Computed values

2H-CuScO2, temperature: 300 by DFT-HSE06 -> phonon thermal conductivity along c at 300 K from Boltzmann transport calculations with the HSE06 hybrid functional 49.39 W/m-K
BeCo2S4 (Fd-3m, No. 227), temperature: 300 by DFT-HSE06 -> phonon thermal conductivity along c at 300 K from Boltzmann transport calculations with the HSE06 hybrid functional 53.32 W/m-K
LaAc3Al4O12 (Im-3m, No. 229), temperature: 300, grain: 20 by DFT-HSE06 -> phonon thermal conductivity along c at 300 K from Boltzmann transport calculations with the HSE06 hybrid functional 11.00 W/m-K
HgW6O18 (P6, No. 168), temperature: 300 by DFT-HSE06 -> phonon thermal conductivity along c at 300 K from Boltzmann transport calculations with the HSE06 hybrid functional 8.75 W/m-K
CuB3SeS3 (C2/m, No. 12), temperature: 300 by DFT-HSE06 -> phonon thermal conductivity along c at 300 K from Boltzmann transport calculations with the HSE06 hybrid functional 3.40 W/m-K
AlTi2AsO8 (C222), temperature: 300 by DFT-HSE06 -> phonon thermal conductivity along c at 300 K from Boltzmann transport calculations with the HSE06 hybrid functional 19.63 W/m-K
calcite LuBO3 (R-3c, No. 167), temperature: 300 by DFT-HSE06 -> phonon thermal conductivity along c at 300 K from Boltzmann transport calculations with the HSE06 hybrid functional 10.06 W/m-K
ScAlO3 (R3c, No. 161), temperature: 300, grain: 20 by DFT-HSE06 -> phonon thermal conductivity along c at 300 K from Boltzmann transport calculations with the HSE06 hybrid functional 14.90 W/m-K
Be3As2 (P-1), temperature: 300 by DFT-HSE06 -> phonon thermal conductivity along c at 300 K from Boltzmann transport calculations with the HSE06 hybrid functional 5.57 W/m-K
CaTa2O4 (Pbcm, No. 57), temperature: 300 by DFT-HSE06 -> phonon thermal conductivity along c at 300 K from Boltzmann transport calculations with the HSE06 hybrid functional 47.91 W/m-K
MgSi2C2 (R-3m), temperature: 300 by DFT-HSE06 -> phonon thermal conductivity along c at 300 K from Boltzmann transport calculations with the HSE06 hybrid functional 35.93 W/m-K
Ba2YAlO5 (P21/c, No. 14), temperature: 300 by DFT-HSE06 -> phonon thermal conductivity along c at 300 K from Boltzmann transport calculations with the HSE06 hybrid functional 1.65 W/m-K
4H-ZnS, temperature: 300 by DFT-HSE06 -> phonon thermal conductivity along c at 300 K from Boltzmann transport calculations with the HSE06 hybrid functional 29.67 W/m-K [measured: ZnS (sphalerite, F-43m): thermal conductivity = 26.6 W/(m K)]
CaCo2O4 (P21/m), temperature: 300 by DFT-HSE06 -> phonon thermal conductivity along c at 300 K from Boltzmann transport calculations with the HSE06 hybrid functional 17.34 W/m-K
Ba2AlTaO6 (Fm-3m), temperature: 300 by DFT-HSE06 -> phonon thermal conductivity along c at 300 K from Boltzmann transport calculations with the HSE06 hybrid functional 8.16 W/m-K
Sm2GeO5 (P21/c), temperature: 300 by DFT-HSE06 -> phonon thermal conductivity along c at 300 K from Boltzmann transport calculations with the HSE06 hybrid functional 2.52 W/m-K
AgGaGe2AsP3 (P1, No. 1), temperature: 300, grain: 50 by DFT-HSE06 -> phonon thermal conductivity along c at 300 K from Boltzmann transport calculations with the HSE06 hybrid functional 14.25 W/m-K, proportion of κ_lat remaining with grain-boundary scattering in 50 nm grains at 300 K (HSE06 hybrid functional) 27 %
ordered ZnSe0.2S0.8 (I-4, No. 82), temperature: 300 by DFT-HSE06 -> phonon thermal conductivity along c at 300 K from Boltzmann transport calculations with the HSE06 hybrid functional 21.58 W/m-K
Be5Si2N6 (Pmma, No. 51), temperature: 300 by DFT-HSE06 -> phonon thermal conductivity along c at 300 K from Boltzmann transport calculations with the HSE06 hybrid functional 71.11 W/m-K
Te3O8 (C2), temperature: 300 by DFT-HSE06 -> phonon thermal conductivity along c at 300 K from Boltzmann transport calculations with the HSE06 hybrid functional 10.07 W/m-K
beta-Ba2TiO4, temperature: 300 by DFT-HSE06 -> phonon thermal conductivity along c at 300 K from Boltzmann transport calculations with the HSE06 hybrid functional 0.96 W/m-K
LiBeP (P63mc, No. 186), temperature: 300, grain: 20 by DFT-HSE06 -> phonon thermal conductivity along c at 300 K from Boltzmann transport calculations with the HSE06 hybrid functional 13.28 W/m-K
La4YbSi3O13 (P63, No. 173), temperature: 300 by DFT-HSE06 -> phonon thermal conductivity along c at 300 K from Boltzmann transport calculations with the HSE06 hybrid functional 1.69 W/m-K
Sc3TaO7 (Cm, No. 8), temperature: 300 by DFT-HSE06 -> phonon thermal conductivity along c at 300 K from Boltzmann transport calculations with the HSE06 hybrid functional 2.03 W/m-K
delafossite CuAlO2 (R-3m, No. 166), temperature: 300, grain: 20 by DFT-HSE06 -> phonon thermal conductivity along c at 300 K from Boltzmann transport calculations with the HSE06 hybrid functional 76.60 W/m-K [measured: thermal conductivity = 3.5 W/(m K) (delafossite, 298 K, bulk material)]
BaGeSi (Pmn21), temperature: 300 by DFT-HSE06 -> phonon thermal conductivity along c at 300 K from Boltzmann transport calculations with the HSE06 hybrid functional 1.01 W/m-K
TlLaS2 (R-3m), temperature: 300 by DFT-HSE06 -> phonon thermal conductivity along c at 300 K from Boltzmann transport calculations with the HSE06 hybrid functional 0.57 W/m-K
KMgAs (P4/nmm), temperature: 300 by DFT-HSE06 -> phonon thermal conductivity along c at 300 K from Boltzmann transport calculations with the HSE06 hybrid functional 1.80 W/m-K
GaAsO4 (I41md, No. 109), temperature: 300 by DFT-HSE06 -> phonon thermal conductivity along c at 300 K from Boltzmann transport calculations with the HSE06 hybrid functional 19.03 W/m-K
TiGe2O6 (P42/mnm, No. 136), temperature: 300 by DFT-HSE06 -> phonon thermal conductivity along c at 300 K from Boltzmann transport calculations with the HSE06 hybrid functional 21.52 W/m-K
ordered Cu3Sn0.5Si0.5Ta3O11 (R-3, No. 148), temperature: 300 by DFT-HSE06 -> phonon thermal conductivity along c at 300 K from Boltzmann transport calculations with the HSE06 hybrid functional 2.18 W/m-K
BaLa4Si3O13 (P-3, No. 147), temperature: 300 by DFT-HSE06 -> phonon thermal conductivity along c at 300 K from Boltzmann transport calculations with the HSE06 hybrid functional 1.55 W/m-K